Computed values

formula, symmetry, method, result
Mn3N2, "R-3c, #167", r2SCAN, density ρ 5.96 g/cm^3; E_compound − E_competing phases 115 meV per atom; E_coh per atom 4.32 eV/atom; Fermi-level density of states 0.27 per eV per atom
DyPt2B, P6222, PBE, density ρ 14.21 g/cm^3; E_compound − E_competing phases -70 meV per atom; Fermi-level density of states 0.22 per eV per atom